At the r²SCAN+SOC level, Mo<sub>2</sub>TaW (space group P4/mmm, tetragonal) shows an electronic density of states near the Fermi level (within about 0.4 eV) of 0.452 states/eV per atom. According to EV93, aluminum-site mercury (Hg<sub>Al</sub>) (next to 8 Al, 3 Mo and 1 W) in Al<sub>8</sub>Mo<sub>2</sub>W (space group C2/m, monoclinic) (substituted fraction x = 1/24) has an electronic density of states near the Fermi level (within about 0.4 eV) of 0.285 states/eV per atom.